Calculated properties

crystal; case; method; remark; result
lone cesium (Cs) atom on free-standing monolayer h-BN with a six-atom vacancy cluster forming one ring; as adsorbed; r²SCAN+rVV10; this method missed its lab check; perpendicular distance from the mid-plane of the sheet 1.35 Å
individual Zr atom on a free-standing 1H-MoTe2 membrane with a single-atom Mo vacancy; at the site with the largest binding energy; r²SCAN+rVV10; -; "perpendicular distance from the mid-plane of the sheet 0.00 Å; Bader effective charge of Zr, positive for electron loss 1.61 e; m_Hirshfeld(Zr) 0.13 μB; total spin magnetic moment 2 μB; shortest Zr-Te distance 2.84 Å"
single Hf atom on free-standing ML 1H-MoSe2 with a pair of nearest-neighbour vacant Se columns; at the site with the largest binding energy; r²SCAN+rVV10; at its deepest site the atom has taken the place of one Mo, which it pushed off; "perpendicular distance from the mid-plane of the sheet 0.34 Å; Bader effective charge of Hf, positive for electron loss 1.61 e; m_Hirshfeld(Hf) 0.00 μB; total spin magnetic moment 0.0 μB; shortest Hf-Mo distance 2.57 Å; shortest Hf-Se distance 2.62 Å"
one Ne atom on free-standing graphene with a 16-atom hole (four rings, fused as in pyrene) whose 10 rim atoms are replaced by O; physisorbed; r²SCAN+rVV10; -; "perpendicular distance to the sheet mid-plane 0.85 Å; lateral offset from the center of the defect 1.83 Å; Bader net charge Q_Ne -0.01 e; shortest guest–sheet Ne–O distance 3.12 Å; displacement of the most displaced sheet atom 0.00 Å; net magnetic moment 0.00 μB"
single Ta atom on suspended 1H-MoS2 monolayer with a nearest opposite-face pair of S vacancies at 6% biaxial tension; at the saddle point for penetration through the sheet; r²SCAN+rVV10; -; "perpendicular distance from the mid-plane of the sheet 0.00 Å; Bader effective charge of Ta, positive for electron loss 0.76 e; m_Hirshfeld(Ta) 0.02 μB; total spin magnetic moment 1 μB; shortest Ta-Mo distance 2.35 Å; shortest Ta-S distance 2.79 Å"
one Ca atom on free-standing monolayer 1T-SnS2 with two S vacancies, one in each face and as close as they can be; where it lands; r²SCAN+rVV10; this method missed its lab check; perpendicular distance from the mid-plane of the sheet 3.16 Å
individual Cs atom on a free-standing 1H-MoTe2 membrane with a single-atom Mo vacancy; at the saddle point for penetration through the sheet; r²SCAN+rVV10; -; "perpendicular distance from the mid-plane of the sheet 1.99 Å; Bader effective charge of Cs, positive for electron loss 0.70 e; m_Hirshfeld(Cs) 0.14 μB; total spin magnetic moment 1 μB; shortest Cs-Te distance 3.10 Å; sheet deformation energy 3.52 eV"
one Sc atom on suspended single-layer 1T-PtS2 with a closest-spaced pair of V_S, one per face; at the saddle point for penetration through the sheet; r²SCAN+rVV10; -; "perpendicular distance from the mid-plane of the sheet 0.23 Å; Bader effective charge of Sc, positive for electron loss 1.72 e; m_Hirshfeld(Sc) 0.02 μB; total spin magnetic moment 1 μB; shortest Sc-S distance 2.40 Å; shortest Sc-Pt distance 2.46 Å"